We ran DFT-r2SCAN on Ba$_3$Hf$_2$Ta$_2$O$_{12}$ (P$\bar{4}$m2) and found that its volume is 14.4 Å³/atom.